Calculated properties

r2SCAN gives W substituting for Ni at the Σ9 (221)[1-10] symmetric tilt grain boundary in CsCl-type NiAl (substituting for Ni 2.7 Å from the boundary plane, one solute atom per 0.74 nm²) (remark: not checked against measurements) a ΔE_seg from a substitutional site in bulk NiAl (negative = attractive) of 0.18 eV.